Calculated properties

## monoclinic PdBrCl (space group P2/c), m/n superlattice, m = 2, n = 2
GGA-PBE results
electron effective mass: 0.71 m_0

## TiPd2NiSi4 (space group Pm)
GGA-PBE results
formation energy per atom: -0.44 eV/atom

## AgYF4 (space group R-3m)
GGA-PBEsol results
formation energy per atom: -3.02 eV/atom

## RuRhCoNi (space group Pc), 2 + 2 superlattice
GGA-PBEsol results
total magnetic moment per atom: 0.56 μB per atom